First-principles data

PtYSi (Pnma, orthorhombic), neutral Pt_Si, 24-atom simulation cell / TPSS / density of states within about 0.4 eV of the Fermi level: 0.482 states/eV per atom
TaTiB3 (Cmcm, orthorhombic), neutral v_Ta, 50-atom simulation cell / DFT-HSE06 / density of states within about 0.4 eV of the Fermi level: 0.172 states/eV per atom
PbWHf2 (P4/mmm, tetragonal) / DFT-r2SCAN / density of states within about 0.4 eV of the Fermi level: 0.461 states/eV per atom
LaAuGa2Al4 (P4/mmm), Hg substituting for Au, 25% Hg / DFT-PBEsol / density of states within about 0.4 eV of the Fermi level: 0.284 states/eV per atom
YMnCo4 (F-43m), neutral Y vacancy, 24-atom cell / optPBE-vdW / density of states within about 0.4 eV of the Fermi level: 1.127 states/eV per atom / spin polarisation near the Fermi level: -58.00 % / largest spin moment on one atom: 3.674 μB
Ru3ZrC (Pm-3m, cubic), Ta_Zr, 1 out of 8 / DFT-HSE06 / density of states within about 0.4 eV of the Fermi level: 0.217 states/eV per atom
Pt14MoV (P4/mmm, tetragonal), neutral Va_Pt (site 4 of 5), 32-atom simulation cell / DFT-r2SCAN / density of states within about 0.4 eV of the Fermi level: 0.955 states/eV per atom / spin polarisation near the Fermi level: 12.03 % / net spin moment of the cell: 1.821 μB / largest spin moment on one atom: 1.386 μB
InPd6Cr (Pmmm, orthorhombic), Mg_In, 1 out of 4 / DFT-PBEsol / density of states within about 0.4 eV of the Fermi level: 0.953 states/eV per atom / net spin moment of the cell: 0.000 μB / largest spin moment on one atom: 2.785 μB